Calculated properties

monoclinic SrZrGe2O7 (C2, monoclinic) by MS2 -> harmonic mean of the directional hole effective masses 2.098 m₀
rhombohedral Zr2Pt2GeC (R3m, rhombohedral) by r²SCAN -> harmonic mean of the directional hole effective masses 0.240 m₀
FrRbAg2Te2 (P-3m1) by TPSS -> harmonic mean of the directional hole effective masses 0.139 m₀
Ca2HgZnS4 (R3m) by vdW-DF2 -> harmonic mean of the directional hole effective masses 0.438 m₀
PtNiO4 (C2/m) by SCAN+rVV10 -> harmonic mean of the directional hole effective masses 1.177 m₀
cubic FrCsAgGaCl6 (F-43m, cubic) by r²SCAN (remark: doubtful) -> harmonic mean of the directional hole effective masses 0.764 m₀
AgAuGa2Se4 (I-4) by HISS+SOC -> harmonic mean of the directional hole effective masses 0.251 m₀
K2Li2TiTe4 (C222) by r²SCAN -> harmonic mean of the directional hole effective masses 0.639 m₀